Simulation summary

SiH2Br2 adsorbed on Mo(110) by detailed balance with unit sticking on optB88-vdW//rev-vdW-DF2 (remark: the same calculation in rev-vdW-DF2 missed its lab check on binding energies; some starts fell apart, so it may be short-lived) → log10 of the desorption rate constant in s⁻¹ (200 °C) -10.5, log10 of the desorption rate constant in s⁻¹ (300 °C) -5.8, log10 of the desorption rate constant in s⁻¹ (400 °C) -2.5